Computed values

Q: What does r2SCAN give for the MoB3 (0001) surface in No. 166 (outermost layer Mo, subsurface 3 B and, on the other side, outermost layer 3 B, subsurface Mo)?
A: The γ_avg is 3.83 J/m^2 and the isotropic part of the mean tensile surface stress is 1.0 N/m.

Task: estimate the HSE06 result for an Al atom occupying a Zr lattice site paired with a Ga atom occupying a Hf lattice site (AlZr–GaHf) in ZrHfO4 in No. 7 (alloy in an ordered configuration).
Answer: metastable ε(2−/1−) − Ev 1.10 eV and metastable Ec − ε(2−/1−) 4.48 eV